Calculated properties

crystal & symmetry & system & theory & result \\
\hline
rhombohedral Si3C & R3m & point defect Al(Si) (next to 3 C), 1-in-21 replacement & r²SCAN & a-axis length 3.408 Å; cell length c 17.65 Å; average distance from the dopant site to its 3 nearest neighbors 2.150 Å; relative change in volume per atom 0.799 % \\
Pd5Ni & P-3m1 & - & PBE & a-axis length 2.766 Å; cell length c 13.33 Å \\